At the DFT-r2SCAN level, interstitial Al in beta-Si3N4 in P63/m (remark: the spin is unsure; a lower state may be missing) shows a μ_Al in the PAW sphere at defect charge state q = +2 of 0.29 μ_B and a μ_Al in the PAW sphere at defect charge state q = -4 of 0.00 μ_B.